First-principles data

Q: What does DFT (r2SCAN) give for Al4As3P (Amm2, No. 38)?
A: The electron effective mass is 0.31 m0.

Task: estimate the DFT (PBEsol) result for MgPbS3SeSn2 (Cm, No. 8) (on the lattice of PbCdSn2SeS3) (remark: doubtful).
Answer: electron effective mass 0.29 m0

Task: estimate the TASK result for C18H8Se4 (P21/c).
Answer: electron effective mass 3.29 m0

Task: estimate the DFT (PBEsol) result for BaPb2Te3 (P-3m1, No. 164).
Answer: electron effective mass 0.21 m0

Q: What does MVS give for HfO2 (Pmn2_1, No. 31) (+1.12% shear strain between [100] and [010]) (remark: doubtful)?
A: The electron effective mass is 1.11 m0.

Q: What does DFT (PBEsol) give for BaSr3Zr4O12 (P-42m)?
A: The electron effective mass is 0.67 m0.

Q: What does DFT (r2SCAN) give for CCdN2 (R-3m, No. 166) (-0.8% biaxial strain in the (0001) plane) (remark: doubtful)?
A: The electron effective mass is 0.69 m0.

Q: What does DFT (PBEsol) give for CdHLiSe (R-3m, No. 166)?
A: The electron effective mass is 0.19 m0.